DFT results

Task: estimate the rev-vdW-DF2 result for the reaction Ru(Me-amd)* → Ru(CH3NC(CH2)NCH3)* + H* on Ru(10-11) (Me-amd: N,N'-dimethylacetamidinate).
Answer: carbon-hydrogen distance in the activated complex (bond being broken) 1.45 Å, magnitude of the imaginary frequency at the transition state in the rigid-slab approximation 724 1/cm, net QTAIM charge on the adsorbate in the transition state -0.46 e and zero-point energy correction to the forward activation energy -0.15 eV

Q: What does rev-vdW-DF2 give for CHC(O)O* → CC(O)O* + H* on Mo(321)?
A: The carbon-hydrogen distance in the activated complex (bond being broken) is 1.69 Å, the magnitude of the imaginary frequency at the transition state in the rigid-slab approximation is 886 1/cm, the net QTAIM charge on the adsorbate in the transition state is -1.87 e and the zero-point energy correction to the forward activation energy is -0.12 eV.